Relaxed structures from a DFT study of these cases:
- tetrakis(dimethylamido)hafnium adsorbed on amorphous HfO2 with 6.7 F per nm²
- the reaction F* + Hf(NMe2)4 → NMe2* + HfF(NMe2)3 (Hf(NMe2)4 = tetrakis(dimethylamido)hafnium) on amorphous HfO2 with 6.7 F per nm²
- the reaction Hf(NMe2)4 → Hf(NMe2)3* + NMe2* (Hf(NMe2)4 = tetrakis(dimethylamido)hafnium) on amorphous HfO2 with 6.7 F per nm²

They can include metastable forms and reference structures, such as a clean host or a free molecule. Learned potentials proposed many of the starting structures, and made any amorphous part.

A slab (C8F8H30Hf29N4O55), relaxed in r2SCAN+rVV10 with the first 49 atoms held:
134
Lattice="11.0452 0 0 -0.3012 10.8186 0 0 0 35" pbc="T T F"
H 3.936 6.808 6
O 4.146 7.474 6.655
H 0.503 1.544 7.021
H 2.618 3.776 7.006
O 1.034 0.885 7.479
O 1.971 3.436 7.627
H 6.892 8.544 7.691
O 1.544 9.102 7.87
O 9.528 8.735 8.066
Hf 3.057 7.979 8.209
H 4.377 10.627 8.22
O 2.018 6.307 8.3
O 4.565 9.685 8.312
O 6.901 8.256 8.61
Hf -0.088 9.996 8.558
O 10.165 4.413 8.75
Hf 2.333 1.742 8.914
O 4.261 1.958 8.916
Hf 1.026 4.792 8.981
H 6.879 6.044 8.958
O 9.872 0.572 9.287
O 6.962 5.309 9.578
O 7.57 2.533 9.751
Hf 8.725 8.243 9.782
O 1.72 0.124 9.932
Hf 5.617 9.168 10.042
O 1.548 3.061 10.13
Hf 8.717 4.309 10.109
O 3.958 7.954 10.117
Hf 5.618 2.347 10.356
O 9.403 6.454 10.39
O 10.53 9.066 10.431
O 5.564 0.263 10.567
Hf 8.797 1.012 10.78
O 7.66 9.826 10.836
O 0.983 5.385 10.872
O 5.046 4.194 10.951
O 6.887 7.56 10.973
O 9.74 2.813 11.216
Hf 6.206 5.764 11.69
O 1.466 8.172 11.661
Hf 0.732 10.249 11.7
Hf -0.152 6.857 11.828
Hf 0.517 3.438 11.92
O 7.726 4.499 11.956
O 4.279 2.08 12.061
O 6.846 1.814 12.203
Hf 3.387 7.977 12.179
O 5.192 9.052 12.168
O 9.972 0.174 12.236
O 0.993 1.501 12.342
O 4.186 6.148 12.369
O 10.293 5.046 12.602
O 2.791 10.195 12.579
Hf 5.171 0.311 12.668
Hf 4.032 3.95 12.821
O 9.401 8.114 12.809
Hf 7.377 8.732 12.752
O 2.047 4.111 13.183
O 6.855 6.851 13.388
Hf 7.373 3.17 13.621
O 6.697 10.462 13.567
O 5.771 4.386 13.674
O 0.428 9.887 13.711
O 0.402 6.854 13.924
Hf 10.74 1.068 13.959
O -0.053 3.15 14.227
O 2.962 8.103 14.237
O 8.802 1.776 14.276
O 4.433 0.177 14.572
O 3.785 2.776 14.581
Hf 10.297 5.124 14.583
O 8.311 4.736 14.732
Hf 10.135 8.595 14.744
Hf 2.232 10.119 14.719
O 7.9 8.656 14.934
O 1.511 1.198 15.013
Hf 1.904 3.303 15.117
O 6.457 1.889 15.192
Hf 7.512 6.614 15.227
Hf 7.88 0.25 15.264
O 9.564 10.499 15.278
O 3.294 5.244 15.381
Hf 1.882 6.869 15.398
O 9.5 6.804 15.627
F 5.503 7.193 15.75
O 0.835 5.024 15.847
O 0.924 8.61 15.87
Hf 4.606 1.623 16.006
H 9.275 3.001 16.456
F 2.917 10.791 16.588
F 5.163 3.654 16.714
Hf 4.634 5.609 16.74
F 6.101 10.523 16.672
F 2.784 2.674 16.891
F 6.79 5.582 16.893
H 7.652 3.119 17.115
F 3.166 7.143 17.051
H 10.732 1.135 17.182
C 8.645 2.704 17.303
N 8.613 1.235 17.41
C 9.946 0.791 17.864
H 9.708 10.523 17.894
H 9.068 3.157 18.206
H 5.639 8.384 18.153
N 5.036 1.303 18.32
H 4.28 10.028 18.288
H 7.105 7.431 18.445
F 4.359 5.481 18.631
Hf 7.046 0.514 18.665
C 4.416 0.091 18.906
H 10.167 1.193 18.861
C 6.445 8.201 18.867
H 3.333 0.208 18.998
H 3.603 2.694 19.044
H 5.247 3.312 18.993
N 7.191 9.415 19.128
C 4.652 2.429 19.199
H 9.078 8.476 19.323
H 7.457 3.417 19.629
H 6.006 7.774 19.78
C 8.396 9.127 19.889
H 4.502 10.726 19.927
H 8.938 10.042 20.137
H 4.792 2.157 20.25
N 7.432 1.459 20.429
C 7.575 2.897 20.581
H 8.161 8.616 20.834
H 8.563 3.16 20.985
H 6.819 3.304 21.267
H 7.02 10.563 21.648
C 7.486 0.819 21.732
H 8.456 0.98 22.225
H 6.713 1.227 22.399

A slab (C8F8H30Hf29N4O55), relaxed in r2SCAN+rVV10 with the first 49 atoms held:
134
Lattice="11.0452 0 0 -0.3012 10.8186 0 0 0 35" pbc="T T F"
H 3.936 6.808 6
O 4.146 7.474 6.655
H 0.503 1.544 7.021
H 2.618 3.776 7.006
O 1.034 0.885 7.479
O 1.971 3.436 7.627
H 6.892 8.544 7.691
O 1.544 9.102 7.87
O 9.528 8.735 8.066
Hf 3.057 7.979 8.209
H 4.377 10.627 8.22
O 2.018 6.307 8.3
O 4.565 9.685 8.312
O 6.901 8.256 8.61
Hf -0.088 9.996 8.558
O 10.165 4.413 8.75
Hf 2.333 1.742 8.914
O 4.261 1.958 8.916
Hf 1.026 4.792 8.981
H 6.879 6.044 8.958
O 9.872 0.572 9.287
O 6.962 5.309 9.578
O 7.57 2.533 9.751
Hf 8.725 8.243 9.782
O 1.72 0.124 9.932
Hf 5.617 9.168 10.042
O 1.548 3.061 10.13
Hf 8.717 4.309 10.109
O 3.958 7.954 10.117
Hf 5.618 2.347 10.356
O 9.403 6.454 10.39
O 10.53 9.066 10.431
O 5.564 0.263 10.567
Hf 8.797 1.012 10.78
O 7.66 9.826 10.836
O 0.983 5.385 10.872
O 5.046 4.194 10.951
O 6.887 7.56 10.973
O 9.74 2.813 11.216
Hf 6.206 5.764 11.69
O 1.466 8.172 11.661
Hf 0.732 10.249 11.7
Hf -0.152 6.857 11.828
Hf 0.517 3.438 11.92
O 7.726 4.499 11.956
O 4.279 2.08 12.061
O 6.846 1.814 12.203
Hf 3.387 7.977 12.179
O 5.192 9.052 12.168
O 9.898 0.176 12.269
O 0.938 1.479 12.333
O 4.237 6.136 12.411
O 10.276 5.044 12.595
O 2.805 10.183 12.563
Hf 5.155 0.291 12.698
O 9.402 8.097 12.79
Hf 7.364 8.75 12.773
Hf 4.06 3.909 12.896
O 2.058 4.063 13.174
O 6.864 6.823 13.395
Hf 7.538 3.218 13.497
O 0.422 9.869 13.68
O 6.636 10.443 13.66
O 5.849 4.192 13.759
O 0.426 6.833 13.908
Hf 10.64 1.057 13.976
O 10.922 3.136 14.174
O 2.983 8.101 14.219
O 8.631 1.714 14.42
O 4.405 0.213 14.612
O 3.768 2.744 14.646
Hf 10.319 5.129 14.587
Hf 10.171 8.556 14.725
Hf 2.208 10.086 14.693
O 8.336 4.732 14.752
O 7.931 8.625 14.899
O 1.454 1.18 14.976
Hf 1.868 3.225 15.096
Hf 7.52 6.599 15.244
O 3.369 5.273 15.316
O 9.61 10.434 15.259
Hf 1.931 6.83 15.382
Hf 7.894 0.005 15.477
O 9.516 6.79 15.631
O 0.872 4.993 15.811
F 5.524 7.18 15.785
O 0.958 8.586 15.828
Hf 4.435 1.536 16.216
O 6.41 1.311 16.262
F 2.766 10.726 16.577
H 10.488 1.976 16.707
H 8.94 2.85 16.738
F 5.061 3.582 16.797
Hf 4.642 5.57 16.765
F 2.627 2.681 16.929
F 6.775 5.539 16.874
F 6.677 9.794 17.018
F 3.153 7.096 17.054
C 9.55 2.121 17.273
N 8.85 0.852 17.42
H 10.424 10.675 17.519
H 7.455 3.648 18.038
H 9.048 9.732 18.134
C 9.48 10.735 18.074
H 9.838 2.54 18.246
H 4.074 9.76 18.308
N 4.641 1.059 18.424
Hf 6.89 0.782 18.467
F 4.302 5.44 18.639
H 5.756 8.57 18.824
H 2.679 10.637 18.919
C 3.772 10.605 18.926
H 10.018 0.24 19.096
H 4.559 3.087 19.08
C 7.41 3.689 19.126
C 4.15 2.113 19.334
H 3.057 2.176 19.286
H 6.587 4.369 19.39
H 8.344 4.144 19.485
H 7.302 8.034 19.495
N 7.193 2.37 19.689
C 6.44 8.699 19.662
N 6.864 10.08 19.799
H 4.107 10.423 19.953
H 4.428 1.885 20.368
H 5.932 8.346 20.57
H 8.628 9.475 20.788
C 7.796 10.184 20.91
H 8.527 0.365 20.982
C 7.012 2.458 21.124
H 6.246 3.207 21.37
H 6.69 1.505 21.542
H 7.938 2.763 21.634
H 7.31 9.952 21.869

A slab (C8F8H30Hf29N4O55), relaxed in r2SCAN+rVV10 with the first 49 atoms held:
134
Lattice="11.0452 0 0 -0.3012 10.8186 0 0 0 35" pbc="T T F"
H 3.936 6.808 6
O 4.146 7.474 6.655
H 0.503 1.544 7.021
H 2.618 3.776 7.006
O 1.034 0.885 7.479
O 1.971 3.436 7.627
H 6.892 8.544 7.691
O 1.544 9.102 7.87
O 9.528 8.735 8.066
Hf 3.057 7.979 8.209
H 4.377 10.627 8.22
O 2.018 6.307 8.3
O 4.565 9.685 8.312
O 6.901 8.256 8.61
Hf -0.088 9.996 8.558
O 10.165 4.413 8.75
Hf 2.333 1.742 8.914
O 4.261 1.958 8.916
Hf 1.026 4.792 8.981
H 6.879 6.044 8.958
O 9.872 0.572 9.287
O 6.962 5.309 9.578
O 7.57 2.533 9.751
Hf 8.725 8.243 9.782
O 1.72 0.124 9.932
Hf 5.617 9.168 10.042
O 1.548 3.061 10.13
Hf 8.717 4.309 10.109
O 3.958 7.954 10.117
Hf 5.618 2.347 10.356
O 9.403 6.454 10.39
O 10.53 9.066 10.431
O 5.564 0.263 10.567
Hf 8.797 1.012 10.78
O 7.66 9.826 10.836
O 0.983 5.385 10.872
O 5.046 4.194 10.951
O 6.887 7.56 10.973
O 9.74 2.813 11.216
Hf 6.206 5.764 11.69
O 1.466 8.172 11.661
Hf 0.732 10.249 11.7
Hf -0.152 6.857 11.828
Hf 0.517 3.438 11.92
O 7.726 4.499 11.956
O 4.279 2.08 12.061
O 6.846 1.814 12.203
Hf 3.387 7.977 12.179
O 5.192 9.052 12.168
O 9.975 0.174 12.234
O 0.995 1.501 12.34
O 4.187 6.148 12.372
O 10.291 5.047 12.602
O 2.794 10.194 12.581
Hf 5.169 0.309 12.67
Hf 4.031 3.951 12.818
O 9.402 8.113 12.804
Hf 7.376 8.733 12.753
O 2.048 4.113 13.181
O 6.847 6.852 13.393
Hf 7.371 3.171 13.619
O 6.694 10.463 13.562
O 5.769 4.383 13.675
O 0.431 9.888 13.709
O 0.401 6.854 13.925
Hf 10.743 1.07 13.957
O -0.053 3.153 14.22
O 2.966 8.1 14.238
O 8.803 1.782 14.264
O 4.437 0.173 14.58
O 3.786 2.777 14.582
Hf 10.293 5.124 14.583
O 8.305 4.74 14.734
Hf 10.138 8.594 14.738
Hf 2.231 10.112 14.719
O 7.907 8.658 14.924
O 1.51 1.204 15.009
Hf 1.901 3.304 15.113
O 6.452 1.88 15.21
Hf 7.511 6.619 15.233
Hf 7.89 0.258 15.259
O 9.572 10.498 15.276
O 3.302 5.244 15.383
Hf 1.885 6.864 15.399
O 9.499 6.806 15.628
O 0.835 5.024 15.843
F 5.506 7.203 15.777
O 0.931 8.609 15.865
Hf 4.589 1.625 16.009
H 9.471 2.963 16.517
F 2.897 10.799 16.58
F 5.164 3.647 16.745
F 6.183 10.481 16.711
Hf 4.636 5.607 16.751
F 2.78 2.684 16.887
F 6.792 5.591 16.905
H 7.775 3.143 16.963
F 3.155 7.125 17.063
H 10.731 1 17.274
C 8.719 2.689 17.27
N 8.612 1.225 17.356
H 8.116 8.923 17.654
C 9.887 0.731 17.92
H 9.595 10.463 18.008
H 9.034 3.118 18.227
N 4.974 1.243 18.349
H 7.002 7.726 18.329
H 4.401 9.924 18.274
F 4.377 5.479 18.645
C 7.723 8.517 18.592
Hf 7.033 0.579 18.664
H 3.314 0.004 18.865
H 10.063 1.165 18.913
C 4.104 10.788 18.87
H 4.813 3.274 18.973
H 3.34 2.331 19.142
H 8.558 8.035 19.118
C 4.429 2.296 19.231
H 6.923 3.557 19.356
N 7.097 9.547 19.397
H 4.413 10.635 19.918
N 7.515 1.737 20.263
H 4.681 2.086 20.277
C 7.324 3.179 20.299
H 5.702 8.258 20.34
H 8.275 3.697 20.484
C 6.495 8.979 20.587
H 6.627 3.475 21.094
H 7.245 8.452 21.192
H 6.061 9.759 21.216
H 8.361 0.223 21.456
C 8.159 1.293 21.488
H 9.116 1.812 21.638
H 7.536 1.505 22.37

A slab (C8F8H30Hf29N4O55), relaxed in r2SCAN+rVV10 with the first 49 atoms held:
134
Lattice="11.0452 0 0 -0.3012 10.8186 0 0 0 35" pbc="T T F"
H 3.936 6.808 6
O 4.146 7.474 6.655
H 0.503 1.544 7.021
H 2.618 3.776 7.006
O 1.034 0.885 7.479
O 1.971 3.436 7.627
H 6.892 8.544 7.691
O 1.544 9.102 7.87
O 9.528 8.735 8.066
Hf 3.057 7.979 8.209
H 4.377 10.627 8.22
O 2.018 6.307 8.3
O 4.565 9.685 8.312
O 6.901 8.256 8.61
Hf -0.088 9.996 8.558
O 10.165 4.413 8.75
Hf 2.333 1.742 8.914
O 4.261 1.958 8.916
Hf 1.026 4.792 8.981
H 6.879 6.044 8.958
O 9.872 0.572 9.287
O 6.962 5.309 9.578
O 7.57 2.533 9.751
Hf 8.725 8.243 9.782
O 1.72 0.124 9.932
Hf 5.617 9.168 10.042
O 1.548 3.061 10.13
Hf 8.717 4.309 10.109
O 3.958 7.954 10.117
Hf 5.618 2.347 10.356
O 9.403 6.454 10.39
O 10.53 9.066 10.431
O 5.564 0.263 10.567
Hf 8.797 1.012 10.78
O 7.66 9.826 10.836
O 0.983 5.385 10.872
O 5.046 4.194 10.951
O 6.887 7.56 10.973
O 9.74 2.813 11.216
Hf 6.206 5.764 11.69
O 1.466 8.172 11.661
Hf 0.732 10.249 11.7
Hf -0.152 6.857 11.828
Hf 0.517 3.438 11.92
O 7.726 4.499 11.956
O 4.279 2.08 12.061
O 6.846 1.814 12.203
Hf 3.387 7.977 12.179
O 5.192 9.052 12.168
O 9.956 0.182 12.249
O 1.011 1.487 12.346
O 4.195 6.153 12.352
O 10.291 5.053 12.592
O 2.814 10.208 12.582
Hf 5.133 0.318 12.698
Hf 7.374 8.726 12.741
Hf 4.024 3.987 12.786
O 9.41 8.117 12.791
O 2.045 4.126 13.17
O 6.885 6.848 13.373
Hf 7.408 3.182 13.6
O 5.788 4.382 13.63
O 6.611 10.431 13.594
O 0.411 9.893 13.669
Hf 10.754 1.066 13.972
O 0.398 6.872 13.98
O -0.047 3.133 14.166
O 2.903 8.104 14.221
O 8.835 1.779 14.288
O 3.792 2.909 14.556
Hf 10.315 5.129 14.566
Hf 2.217 10.026 14.632
O 8.328 4.739 14.739
Hf 10.145 8.607 14.736
O 4.326 0.229 14.759
O 7.937 8.686 14.884
O 1.533 1.163 15.068
O 6.511 1.916 15.139
Hf 1.892 3.241 15.092
Hf 7.916 0.201 15.209
Hf 7.541 6.616 15.223
O 9.608 10.522 15.327
O 3.361 5.499 15.537
Hf 1.809 6.849 15.616
O 9.525 6.818 15.635
F 5.583 7.205 15.694
O 0.872 4.939 15.761
O 0.962 8.776 15.823
Hf 4.732 1.852 15.981
F 2.816 2.71 16.859
F 5.208 3.752 16.923
F 6.874 5.639 16.925
Hf 4.72 5.744 16.908
F 3.353 7.631 16.913
F 7.356 0.006 17.04
F 4.657 0.776 17.587
H 5.309 8.984 17.686
N 1.054 6.768 17.931
H 10.627 5.238 17.954
H 10.093 7.467 17.988
H 6.829 8.117 17.983
H 0.26 8.749 17.979
H 1.42 10.31 17.985
H 1.235 4.662 18.221
F 3.373 5.317 18.338
C 0.543 5.472 18.428
C 0.038 7.759 18.359
C 5.836 8.351 18.398
N 5.079 7.125 18.689
H 2.778 0.6 18.847
C 1.865 10.521 18.959
Hf 2.858 7.432 19.063
H 6.013 8.938 19.304
H 6.825 6.155 19.425
N 2.669 9.404 19.425
H 0.375 5.522 19.511
H -0.033 7.8 19.457
C 5.79 6.36 19.726
H 1.048 10.746 19.661
H 5.29 5.408 19.919
H 4.321 10.574 20.035
H 2.987 4.605 20.424
C 3.616 9.841 20.444
H 5.824 6.912 20.674
H 4.196 8.993 20.836
N 2.522 6.61 20.899
C 2.673 5.213 21.271
H 3.103 10.293 21.305
H 1.725 4.802 21.646
H 1.865 8.406 21.789
C 2.041 7.362 22.047
H 3.413 5.096 22.075
H 1.094 6.944 22.417
H 2.756 7.327 22.883

A slab (C8F8H30Hf29N4O55), relaxed in r2SCAN+rVV10 with the first 49 atoms held:
134
Lattice="11.0452 0 0 -0.3012 10.8186 0 0 0 35" pbc="T T F"
H 3.936 6.808 6
O 4.146 7.474 6.655
H 0.503 1.544 7.021
H 2.618 3.776 7.006
O 1.034 0.885 7.479
O 1.971 3.436 7.627
H 6.892 8.544 7.691
O 1.544 9.102 7.87
O 9.528 8.735 8.066
Hf 3.057 7.979 8.209
H 4.377 10.627 8.22
O 2.018 6.307 8.3
O 4.565 9.685 8.312
O 6.901 8.256 8.61
Hf -0.088 9.996 8.558
O 10.165 4.413 8.75
Hf 2.333 1.742 8.914
O 4.261 1.958 8.916
Hf 1.026 4.792 8.981
H 6.879 6.044 8.958
O 9.872 0.572 9.287
O 6.962 5.309 9.578
O 7.57 2.533 9.751
Hf 8.725 8.243 9.782
O 1.72 0.124 9.932
Hf 5.617 9.168 10.042
O 1.548 3.061 10.13
Hf 8.717 4.309 10.109
O 3.958 7.954 10.117
Hf 5.618 2.347 10.356
O 9.403 6.454 10.39
O 10.53 9.066 10.431
O 5.564 0.263 10.567
Hf 8.797 1.012 10.78
O 7.66 9.826 10.836
O 0.983 5.385 10.872
O 5.046 4.194 10.951
O 6.887 7.56 10.973
O 9.74 2.813 11.216
Hf 6.206 5.764 11.69
O 1.466 8.172 11.661
Hf 0.732 10.249 11.7
Hf -0.152 6.857 11.828
Hf 0.517 3.438 11.92
O 7.726 4.499 11.956
O 4.279 2.08 12.061
O 6.846 1.814 12.203
Hf 3.387 7.977 12.179
O 5.192 9.052 12.168
O 9.959 0.186 12.255
O 0.987 1.504 12.348
O 4.18 6.138 12.374
Hf 5.14 0.299 12.632
O 10.297 5.046 12.598
O 2.779 10.205 12.559
Hf 7.394 8.703 12.732
Hf 4.063 3.942 12.839
O 9.408 8.123 12.792
O 2.087 4.084 13.227
O 6.859 6.834 13.379
O 6.705 10.474 13.47
Hf 7.412 3.179 13.61
O 5.795 4.372 13.647
O 0.414 9.924 13.724
O 0.385 6.876 13.932
Hf 10.743 1.08 13.986
O -0.05 3.159 14.219
O 2.943 8.131 14.217
O 8.81 1.761 14.283
O 4.444 0.122 14.544
Hf 10.283 5.148 14.58
O 8.309 4.73 14.744
Hf 2.209 10.105 14.749
O 3.849 2.822 14.774
Hf 10.125 8.609 14.76
O 7.881 8.699 14.876
O 1.529 1.235 15.044
Hf 7.838 0.162 15.137
O 6.504 1.932 15.161
Hf 1.913 3.303 15.151
Hf 7.438 6.596 15.244
Hf 1.913 6.879 15.407
O 9.549 10.524 15.365
O 3.348 5.424 15.58
O 9.447 6.829 15.616
O 0.833 5.024 15.802
F 5.525 7.294 15.754
O 0.913 8.656 15.852
Hf 4.759 1.48 15.978
F 6.077 10.591 16.469
F 2.939 10.812 16.599
F 6.66 5.446 16.757
F 2.593 2.879 17.114
Hf 4.556 5.936 17.116
F 3.073 7.452 17.068
F 4.901 3.896 17.408
H 1.398 4.84 17.843
H 6.802 2.655 18.005
H 7.088 0.912 18.213
N 5.037 1.47 18.24
F 5.434 7.076 18.437
C 6.464 1.755 18.523
H 0.59 2.854 18.469
H 1.45 6.461 18.543
H 4.985 10.185 18.512
C 1.745 5.413 18.694
H 0.546 1.11 18.763
H 3.359 10.787 18.84
C 4.718 0.201 18.933
N 3.205 5.304 18.875
Hf 3.714 3.102 19.072
C 0.735 2.088 19.228
H 6.62 1.887 19.596
H 6.428 4.288 19.645
H 1.221 5.061 19.592
N 2.071 2.149 19.795
H 3.181 7.144 19.925
H 4.98 0.283 19.996
H -0.026 2.24 20.007
C 3.488 6.104 20.088
H 4.543 6.108 20.33
H 1.92 0.163 20.504
N 4.815 3.461 20.747
C 6.121 4.099 20.677
C 2.187 1.168 20.863
H 2.921 5.709 20.94
H 6.902 3.486 21.15
H 6.114 5.067 21.197
H 3.205 1.114 21.252
H 1.517 1.408 21.701
C 4.373 3.41 22.128
H 3.342 3.068 22.203
H 4.426 4.407 22.588
H 5.003 2.741 22.732

A slab (C8F8H30Hf29N4O55), relaxed in r2SCAN+rVV10 with the first 49 atoms held:
134
Lattice="11.0452 0 0 -0.3012 10.8186 0 0 0 35" pbc="T T F"
H 3.936 6.808 6
O 4.146 7.474 6.655
H 0.503 1.544 7.021
H 2.618 3.776 7.006
O 1.034 0.885 7.479
O 1.971 3.436 7.627
H 6.892 8.544 7.691
O 1.544 9.102 7.87
O 9.528 8.735 8.066
Hf 3.057 7.979 8.209
H 4.377 10.627 8.22
O 2.018 6.307 8.3
O 4.565 9.685 8.312
O 6.901 8.256 8.61
Hf -0.088 9.996 8.558
O 10.165 4.413 8.75
Hf 2.333 1.742 8.914
O 4.261 1.958 8.916
Hf 1.026 4.792 8.981
H 6.879 6.044 8.958
O 9.872 0.572 9.287
O 6.962 5.309 9.578
O 7.57 2.533 9.751
Hf 8.725 8.243 9.782
O 1.72 0.124 9.932
Hf 5.617 9.168 10.042
O 1.548 3.061 10.13
Hf 8.717 4.309 10.109
O 3.958 7.954 10.117
Hf 5.618 2.347 10.356
O 9.403 6.454 10.39
O 10.53 9.066 10.431
O 5.564 0.263 10.567
Hf 8.797 1.012 10.78
O 7.66 9.826 10.836
O 0.983 5.385 10.872
O 5.046 4.194 10.951
O 6.887 7.56 10.973
O 9.74 2.813 11.216
Hf 6.206 5.764 11.69
O 1.466 8.172 11.661
Hf 0.732 10.249 11.7
Hf -0.152 6.857 11.828
Hf 0.517 3.438 11.92
O 7.726 4.499 11.956
O 4.279 2.08 12.061
O 6.846 1.814 12.203
Hf 3.387 7.977 12.179
O 5.192 9.052 12.168
O 9.97 0.177 12.24
O 0.992 1.501 12.343
O 4.185 6.147 12.368
O 10.293 5.045 12.603
O 2.789 10.193 12.578
Hf 5.171 0.311 12.668
Hf 4.032 3.949 12.821
O 9.403 8.113 12.802
Hf 7.375 8.732 12.753
O 2.047 4.107 13.184
O 6.849 6.85 13.395
Hf 7.37 3.172 13.621
O 6.695 10.464 13.559
O 5.77 4.387 13.674
O 0.429 9.889 13.711
O 0.402 6.854 13.923
Hf 10.744 1.069 13.963
O -0.051 3.15 14.232
O 2.965 8.102 14.237
O 8.806 1.785 14.281
O 4.429 0.18 14.568
O 3.786 2.773 14.583
Hf 10.298 5.124 14.584
O 8.311 4.738 14.736
Hf 10.135 8.596 14.736
Hf 2.233 10.116 14.72
O 7.905 8.66 14.916
O 1.514 1.198 15.014
Hf 1.906 3.302 15.119
O 6.451 1.891 15.181
Hf 7.513 6.618 15.234
Hf 7.882 0.26 15.254
O 9.567 10.499 15.284
O 3.297 5.246 15.374
Hf 1.881 6.868 15.398
O 9.5 6.808 15.627
O 0.836 5.024 15.848
F 5.511 7.209 15.785
O 0.926 8.611 15.867
Hf 4.604 1.619 16.008
H 8.972 3.069 16.563
F 6.082 10.517 16.639
F 2.927 10.789 16.587
F 5.148 3.648 16.716
Hf 4.632 5.608 16.741
F 2.785 2.667 16.894
F 6.782 5.56 16.886
F 3.155 7.13 17.057
H 10.677 1.296 17.211
H 7.387 2.956 17.29
N 8.559 1.164 17.408
C 8.426 2.636 17.409
H 8.359 9.137 17.642
H 7.293 7.739 17.816
C 9.924 0.854 17.874
H 9.814 10.601 17.885
H 8.833 3.062 18.331
N 5.029 1.294 18.373
C 7.838 8.514 18.378
H 4.245 10.018 18.387
F 4.361 5.478 18.633
Hf 6.994 0.407 18.664
C 4.333 0.113 18.946
H 3.249 0.247 18.928
H 10.081 1.253 18.884
H 5.24 3.319 18.98
H 8.608 8.004 18.973
H 3.602 2.696 19.081
C 4.655 2.441 19.224
N 6.933 9.291 19.194
H 5.531 7.745 19.583
H 7.2 3.3 19.866
H 4.325 10.799 20.001
C 6.187 8.453 20.11
H 4.814 2.2 20.28
N 7.534 1.285 20.427
C 7.556 2.711 20.71
H 6.865 7.862 20.742
H 5.567 9.059 20.772
H 8.575 3.049 20.95
H 7.736 10.313 21.418
C 8.02 0.567 21.598
H 6.921 2.956 21.573
H 9.039 0.886 21.859
H 7.388 0.767 22.476

A slab (C8F8H30Hf29N4O55), relaxed in r2SCAN+rVV10 with the first 49 atoms held:
134
Lattice="11.0452 0 0 -0.3012 10.8186 0 0 0 35" pbc="T T F"
H 3.936 6.808 6
O 4.146 7.474 6.655
H 0.503 1.544 7.021
H 2.618 3.776 7.005
O 1.034 0.885 7.479
O 1.971 3.436 7.627
H 6.892 8.544 7.691
O 1.544 9.102 7.87
O 9.528 8.735 8.066
Hf 3.057 7.979 8.209
H 4.377 10.627 8.22
O 2.018 6.307 8.3
O 4.565 9.685 8.312
O 6.901 8.256 8.61
Hf -0.088 9.996 8.558
O 10.165 4.413 8.75
Hf 2.333 1.742 8.914
O 4.261 1.958 8.916
Hf 1.026 4.792 8.981
H 6.879 6.044 8.958
O 9.872 0.572 9.287
O 6.962 5.309 9.578
O 7.57 2.533 9.751
Hf 8.725 8.243 9.782
O 1.72 0.124 9.932
Hf 5.617 9.168 10.042
O 1.548 3.061 10.13
Hf 8.717 4.309 10.109
O 3.958 7.954 10.117
Hf 5.618 2.347 10.356
O 9.403 6.454 10.39
O 10.53 9.066 10.431
O 5.564 0.263 10.567
Hf 8.797 1.012 10.78
O 7.66 9.826 10.836
O 0.983 5.385 10.872
O 5.046 4.194 10.951
O 6.887 7.56 10.973
O 9.74 2.813 11.216
Hf 6.206 5.764 11.69
O 1.466 8.172 11.661
Hf 0.732 10.249 11.7
Hf -0.152 6.857 11.828
Hf 0.517 3.438 11.92
O 7.726 4.499 11.956
O 4.279 2.08 12.061
O 6.846 1.814 12.203
Hf 3.387 7.977 12.179
O 5.192 9.052 12.168
O 9.956 0.177 12.259
O 0.984 1.494 12.341
O 4.191 6.152 12.372
O 10.291 5.047 12.609
O 2.789 10.217 12.599
Hf 5.129 0.311 12.673
Hf 7.389 8.707 12.73
Hf 4.054 3.941 12.849
O 9.41 8.126 12.813
O 2.067 4.098 13.17
O 6.894 6.833 13.376
O 6.682 10.449 13.501
Hf 7.423 3.183 13.585
O 5.8 4.397 13.664
O 0.426 9.892 13.72
O 0.4 6.862 13.925
Hf 10.749 1.071 13.983
O -0.028 3.156 14.215
O 2.962 8.104 14.225
O 8.84 1.796 14.305
O 4.457 0.09 14.644
O 3.797 2.728 14.624
Hf 10.302 5.131 14.594
O 8.318 4.738 14.778
Hf 10.133 8.614 14.759
Hf 2.213 10.125 14.759
O 7.873 8.68 14.914
O 1.532 1.185 15.017
O 6.488 1.925 14.991
Hf 7.842 0.205 15.145
Hf 1.917 3.298 15.112
Hf 7.509 6.605 15.236
O 9.553 10.513 15.339
O 3.296 5.204 15.359
Hf 1.899 6.859 15.384
O 9.496 6.83 15.62
F 5.46 7.11 15.637
O 0.843 5.038 15.835
O 0.954 8.624 15.867
Hf 4.819 1.589 15.994
F 3.148 0.042 16.725
F 5.239 3.64 16.664
Hf 4.633 5.557 16.737
H 5.148 9.176 16.739
N 6.538 0.151 16.871
H 10.26 1.856 16.931
F 2.564 2.763 17.01
F 6.781 5.698 16.965
F 3.195 7.128 17.005
H 7.676 1.859 17.434
C 5.738 9.729 17.47
H 0.274 3.075 17.689
H 6.558 9.084 17.821
C 7.305 0.921 17.871
C 10.745 2.165 17.877
H 9.944 10.368 17.926
F 4.559 1.605 18.048
H 8.163 0.353 18.248
H 2.119 9.053 18.199
H 5.097 9.951 18.332
N 0.523 1.12 18.433
H 9.929 2.444 18.564
F 4.214 5.36 18.582
Hf 2.547 1.206 18.727
H 6.682 1.197 18.727
C 10.464 10.79 18.801
H 3.412 8.452 19.248
C 2.466 9.012 19.232
H 0.039 10.005 19.233
H 10.001 0.241 19.547
H 1.738 8.414 19.804
N 2.61 10.339 19.797
N 2.715 2.611 20.156
H 0.729 3.285 20.189
H 4.772 2.221 20.412
H 1.948 4.564 20.385
H 4.324 3.928 20.541
C 1.696 3.523 20.632
C 4 2.906 20.769
C 3.03 10.255 21.182
H 4.003 9.748 21.277
H 3.414 0.428 21.624
H 1.589 3.462 21.725
H 2.31 9.677 21.778
H 3.945 2.803 21.863
